r²SCAN run on HfSiO₄ (F4̄3m, No. 216), Ga-on-Si substitution (Ga(Si)), 1 out of 4 (remark: doubtful: it includes the strain energy of another functional's geometry) finished: substitution energy = 6.4 eV
GGA-PBE run on ordered Hg₀.₅Zn₀.₅S (P3m1, No. 156), Ga-on-Zn substitution (Ga(Zn)), 1 out of 9 finished: substitution energy = 0.9 eV
MACE-MPA-0+D3(BJ) (machine-learned potential) run on MgTiO₃ (C2/m, No. 12), N-on-O substitution (N(O)) (3-fold site), 1 out of 18 finished: substitution energy = 5.1 eV
PET-OMat-S+D3(BJ) (machine-learned potential) run on wurtzite BP, Fe-on-B substitution (Fe(B)), 1 out of 18 finished: substitution energy = 2.4 eV
GGA-PBEsol run on CuAl₇ (P2/m, No. 10), Sn-on-Al substitution (Sn(Al)) (site 2 of 5), 1 out of 28 finished: substitution energy = 0.7 eV
r²SCAN run on C15 ZrW₂, Nb-on-W substitution (Nb(W)), 1 out of 16 finished: substitution energy = 0.3 eV
GGA-PBE run on NaAlSi (P4/nmm, No. 129), Ga-on-Al substitution (Ga(Al)), 1 out of 8 (remark: doubtful: it includes the strain energy of another functional's geometry) finished: substitution energy = 0.2 eV
GGA-PBE run on In2PAs (P-4m2), Si substituting for As, 1 in 8 (remark: doubtful) finished: substitution energy = 1.5 eV